Simulation summary

Crystal	Symmetry	Functional	Result
Cu2MnCr3Se8	R-3m	r2SCAN meta-GGA	avg. on-site spring constant k of Cu 83 N/m; avg. on-site spring constant k of Mn 144 N/m; avg. on-site spring constant k of Cr 156 N/m; avg. on-site spring constant k of Se 130 N/m
Mn3As	Cmcm	r2SCAN meta-GGA	avg. on-site spring constant k of Mn 93 N/m; avg. on-site spring constant k of As 127 N/m
Sr6BiFe(BO3)6	R-3	r2SCAN+U	avg. on-site spring constant k of Sr 112 N/m; avg. on-site spring constant k of Bi 190 N/m; avg. on-site spring constant k of Fe 249 N/m; avg. on-site spring constant k of B 612 N/m; avg. on-site spring constant k of O 291 N/m
Ni(C2H8N2)(C2O4)	C2/m	r2SCAN+rVV10	avg. on-site spring constant k of N 769 N/m; avg. on-site spring constant k of H 254 N/m; avg. on-site spring constant k of Ni 220 N/m; avg. on-site spring constant k of C 851 N/m; avg. on-site spring constant k of O 427 N/m
Sr3Co2O5Cl2	Imm2	r2SCAN+U	avg. on-site spring constant k of Sr 106 N/m; avg. on-site spring constant k of Co 235 N/m; avg. on-site spring constant k of O 146 N/m; avg. on-site spring constant k of Cl 60 N/m
M'-TbTaO4	-	r2SCAN meta-GGA	avg. on-site spring constant k of Tb 227 N/m; avg. on-site spring constant k of Ta 592 N/m; avg. on-site spring constant k of O 234 N/m
MnGaAlSe4	I-4	r2SCAN+rVV10	avg. on-site spring constant k of Mn 103 N/m; avg. on-site spring constant k of Ga 158 N/m; avg. on-site spring constant k of Al 173 N/m; avg. on-site spring constant k of Se 132 N/m
Co(HSeO3)2·2H2O	P21/c	r2SCAN+U+rVV10	avg. on-site spring constant k of Co 186 N/m; avg. on-site spring constant k of H 245 N/m; avg. on-site spring constant k of Se 551 N/m; avg. on-site spring constant k of O 354 N/m
PrCu3Fe4O12	Im-3	r2SCAN+U	avg. on-site spring constant k of Pr 184 N/m; avg. on-site spring constant k of Cu 355 N/m; avg. on-site spring constant k of Fe 228 N/m; avg. on-site spring constant k of O 201 N/m
tetragonal Ba2CoSi2O7	-	r2SCAN+U	avg. on-site spring constant k of Ba 108 N/m; avg. on-site spring constant k of Co 191 N/m; avg. on-site spring constant k of Si 723 N/m; avg. on-site spring constant k of O 276 N/m
MgGeN2	I-42d	r2SCAN meta-GGA	avg. on-site spring constant k of Mg 184 N/m; avg. on-site spring constant k of Ge 441 N/m; avg. on-site spring constant k of N 303 N/m
RbScO2	R-3m	r2SCAN meta-GGA	avg. on-site spring constant k of Rb 74 N/m; avg. on-site spring constant k of Sc 222 N/m; avg. on-site spring constant k of O 143 N/m
CdZn4Se5	I-4m2	r2SCAN meta-GGA	avg. on-site spring constant k of Cd 96 N/m; avg. on-site spring constant k of Zn 96 N/m; avg. on-site spring constant k of Se 133 N/m
Rb2CoO3	Cmce	r2SCAN+U	avg. on-site spring constant k of Rb 41 N/m; avg. on-site spring constant k of Co 444 N/m; avg. on-site spring constant k of O 168 N/m
Ag2CuFeF7	C2/c	r2SCAN+U	avg. on-site spring constant k of Ag 52 N/m; avg. on-site spring constant k of Cu 224 N/m; avg. on-site spring constant k of Fe 333 N/m; avg. on-site spring constant k of F 105 N/m
NaSrP3O9	P-1	r2SCAN meta-GGA	avg. on-site spring constant k of Na 57 N/m; avg. on-site spring constant k of Sr 120 N/m; avg. on-site spring constant k of P 1035 N/m; avg. on-site spring constant k of O 384 N/m